Simulation summary

(100) Ca₂ZrO₄ surface [#55], film thickness 11.4 Å by DFT (r2SCAN) => electron affinity (EA) 2.8 eV
(101̄0) AgBr₃ surface [#166], film thickness 12.1 Å by hybrid DFT (HSE06) => electron affinity (EA) 6.0 eV
(110) Ba₂MgSO₆ surface [#225], film thickness 5.5 Å by DFT (PBEsol) => electron affinity (EA) 3.3 eV
(001) InRhO₃ surface [#62], film thickness 10.5 Å by HSE03 => electron affinity (EA) 4.0 eV
SrGe2As2 [R-3m], sheet, 3 layers by MGGAC => electron affinity (EA) 3.8 eV
(112̄0) ordered Cd₀.₂₅Zn₀.₇₅Se₀.₇₅Te₀.₂₅ surface [#156], film thickness 10.3 Å by hybrid DFT (HSE06) => electron affinity (EA) 3.6 eV
(112̄0) Ca₂H₃Br surface [#164], film thickness 11.6 Å by hybrid DFT (HSE06) => electron affinity (EA) 1.0 eV
(112̄0) KClF₂ surface [#166], film thickness 10.8 Å by r2SCAN+D3(BJ)-ATM => electron affinity (EA) 3.0 eV
MgCdHgS3, (010) film, about 8 Å thick ({100} on the underlying tetragonal axes) by hybrid DFT (HSE06) => electron affinity (EA) 4.0 eV
(100) KAuTe₂ surface [#127], film thickness 4.0 Å by SCAN+rVV10 => electron affinity (EA) 3.9 eV
(010) InAlBP₃ surface [#44], film thickness 7.4 Å by DFT (r2SCAN) => electron affinity (EA) 4.7 eV
La2Ti2O7 [C2/m], (110) surface, 17.3 Å film by DFT (PBEsol) => electron affinity (EA) 2.4 eV